## cubic cesium sodium silicide (Cs$_{7}$NaSi$_{8}$) (Pa-3, No. 205)
HSE06 results
computed E$_{gap}$: 2.1 eV

## orthorhombic AuSiTe (Pnma, No. 62)
r2SCAN+rVV10 results
plasma energy ħω_p: 3.75 eV
Fermi velocity v$_{F}$ (rms): 8.55 ×10⁵ m/s
product of resistivity and mean free path: 32.4 ×10⁻¹⁶ Ω m²
minimum plasma frequency: 1.38 eV
maximum plasma frequency: 6.06 eV
best-axis ρλ: 12.5 ×10⁻¹⁶ Ω m²

## tetragonal Ag$_{2}$CdGeTe$_{4}$ (I-4, No. 82)
r2SCAN+rVV10 results
C11: 57.9 GPa
C12: 39.5 GPa
C13: 41.0 GPa
C33: 55.5 GPa
C44: 19.0 GPa
C66: 19.2 GPa

## orthorhombic magnesium cadmium palladium oxide (MgCdPdO$_{4}$) (Imma, No. 74)
r2SCAN results
ΔE$_{hull}$: 5 meV per atom
atomisation energy per atom: 4.07 eV per atom
volumetric mass density: 6.07 g/cc

## monoclinic C$_{12}$H$_{10}$CoN$_{6}$O$_{6}$ (P2$_{1}$/c, No. 14)
r2SCAN+rVV10 results
ΔE$_{f}$: -0.4 eV per atom

## triclinic C$_{12}$H$_{26}$N$_{6}$O$_{8}$ (P-1, No. 2)
r2SCAN+rVV10 results
C11: 43.8 GPa
C12: 22.8 GPa
C13: 32.0 GPa
C22: 48.4 GPa
C23: 28.8 GPa
C33: 44.0 GPa

## monoclinic cobalt zinc antimonide (CoZnSb$_{6}$) (C2/m, No. 12)
r2SCAN+rVV10 results
number of electrons in occupied 5p states per Sb atom: 3.4
E$_{F}$-referenced center of mass of the occupied Sb 5p partial DOS: -3.24 eV

## rhombohedral silver ruthenium chloride (AgRuCl$_{6}$) (R-3, No. 148)
r2SCAN results
volume: 23 Å3/atom

## tetragonal NbIr$_{5}$Ga$_{4}$ intermetallic (P4/mmm, No. 123)
r2SCAN results
bulk elastic modulus: 256 GPa

## orthorhombic Au$_{5}$Ga intermetallic (Cmmm, No. 65)
r2SCAN results
perceptual lightness L*: 84
color coordinate a*: 3
colour coordinate b*: 8
CIELAB chroma C*: 9

## triclinic C$_{6}$H$_{6}$KNaO$_{7}$ (P-1, No. 2)
r2SCAN+rVV10 results
bulk elastic modulus: 25 GPa

## Au2ZrAl (Fm-3m), 197Au Mössbauer spectrum
r2SCAN results
quadrupole splitting (QS) at the Au site: 0.00 mm/s

## orthorhombic strontium calcium telluride (SrCa$_{3}$Te$_{4}$) (Cmmm, No. 65)
r2SCAN+rVV10 results
Ca–Te nearest-neighbor distance: 3.16 Å
Sr–Te nearest-neighbor distance: 3.27 Å

## monoclinic lithium manganese chromium oxide (Li$_{2}$Mn$_{2}$CrO$_{6}$) (P2$_{1}$, No. 4)
r2SCAN+U results
V$_{zz}$(Cr): 0.85 ×10²¹ V/m²
EFG asymmetry parameter η at the Cr site: 0.74
size of the Cr NMR quadrupolar coupling C$_{Q}$: 3.07 MHz
highest zero-field quadrupole resonance frequency of the Cr nuclei: 1.67 MHz

## K2TlLaF8 (P2/m)
r2SCAN results
Tl–F nearest-neighbor distance: 2.27 Å
La–F nearest-neighbor distance: 2.40 Å
K–F nearest-neighbor distance: 2.63 Å

## monoclinic potassium chromium plutonium telluride (K$_{3}$CrPu$_{2}$Te$_{6}$) (C2/m, No. 12)
r2SCAN+rVV10 results
net spin moment: 1.1 μ_B/atom

## MgTaCo4 (F-43m)
r2SCAN results
perceptual lightness L*: 79
color coordinate a*: 2
colour coordinate b*: 0.00
CIELAB chroma C*: 2

## CsScNpS5 (Cmcm)
r2SCAN+rVV10 results
unsigned on-site spin magnetic moment (Np, w/ SOC): 2.78 μB
net spin magnetic moment including spin–orbit interaction: 2.88 μB per formula unit

## cubic CrMnRuSn intermetallic (F-43m, No. 216)
r2SCAN results
wavelength of the dip in reflectivity: 460 nm
reflectance at the dip: 40 %

## LaPtSn2 (Cmcm)
r2SCAN results
mean imaginary part of the interband dielectric function from 800 to 2500 nm: 22

## Zr2AuN (Cmcm)
r2SCAN results
ΔE$_{f}$: -1.3 eV per atom

## cubic francium lead oxide (Fr$_{2}$Pb$_{2}$O$_{3}$) (I2$_{1}$3, No. 199)
r2SCAN+rVV10 shifted to the HSE06 gap results
n$_{∞}$: 2.13
electronic contribution to the dielectric constant: 4.56
n(589 nm): 2.29
direct optical absorption onset E$_{onset}$ at 1 μm⁻¹: 2.51 eV
computed E$_{onset}$ − E$_{g}$: 0.02 eV
direct optical absorption onset E$_{onset}$ at 10 μm⁻¹: 3.33 eV

## orthorhombic CaPdGa$_{2}$ intermetallic (Cmcm, No. 63)
r2SCAN results
Pd–Ga nearest-neighbor distance: 2.61 Å
Ca–Pd nearest-neighbor distance: 2.86 Å

## orthorhombic Tm$_{2}$Co$_{2}$Al intermetallic (Immm, No. 71)
r2SCAN results
plasma energy ħω_p: 2.56 eV
Fermi velocity v$_{F}$ (rms): 2.51 ×10⁵ m/s
product of resistivity and mean free path: 20.5 ×10⁻¹⁶ Ω m²
minimum plasma frequency: 2.16 eV
maximum plasma frequency: 2.95 eV
best-axis ρλ: 16.7 ×10⁻¹⁶ Ω m²

## monoclinic strontium indium phosphide (Sr$_{8}$In$_{2}$P) (C2/m, No. 12)
r2SCAN results
m(In): 0.07 μB
m(P): 0.03 μB

## tetragonal KPaSSe$_{2}$ (P4/mmm, No. 123)
r2SCAN+rVV10 results
mean atoms-in-molecules (AIM) charge on K: 0.87 e
mean atoms-in-molecules (AIM) charge on Pa: 2.23 e
mean atoms-in-molecules (AIM) charge on Se: -1.02 e
mean atoms-in-molecules (AIM) charge on S: -1.06 e

## hexagonal AsCSc$_{2}$ (P6$_{3}$/mmc, No. 194)
r2SCAN results
ε$_{2}$ at 0.5 eV excluding the intraband (Drude) term: 1.3
ε$_{2}$ at 0.75 eV excluding the intraband (Drude) term: 2.9
ε$_{2}$ at 1 eV excluding the intraband (Drude) term: 6.3
ε$_{2}$ at 1.25 eV excluding the intraband (Drude) term: 16
ε$_{2}$ at 1.5 eV excluding the intraband (Drude) term: 14
ε$_{2}$ at 2 eV excluding the intraband (Drude) term: 11

## trigonal AgCs$_{3}$O$_{8}$Te$_{2}$ (P-3m1, No. 164)
r2SCAN results
computed minimum direct band gap: 2.14 eV
computed E$_{g}$ (with SOC): 2.06 eV

## monoclinic AcBrO$_{8}$Tc$_{2}$ (C2/m, No. 12)
r2SCAN results
number of electrons in occupied 2p states per O atom: 4.6
band center ε_2p − E$_{VBM}$ of occupied O states: -2.94 eV
number of electrons in occupied 4p states per Br atom: 5.3
band center ε_4p − E$_{VBM}$ of occupied Br states: -0.28 eV

## monoclinic Br$_{3}$MoS (C2/c, No. 15)
r2SCAN+U+rVV10 results
average on-site plus induced spin moment μ$_{s}$ per Mo: 2 μB

## monoclinic B$_{3}$Li$_{3}$Nd$_{2}$O$_{9}$ (P2$_{1}$/c, No. 14)
r2SCAN results
remark: 4f levels left out
computed E$_{gap}$: 5.3 eV

## orthorhombic europium titanium nitride (EuTiN$_{2}$) (Pmmn, No. 59)
r2SCAN results
volume: 14 Å3/atom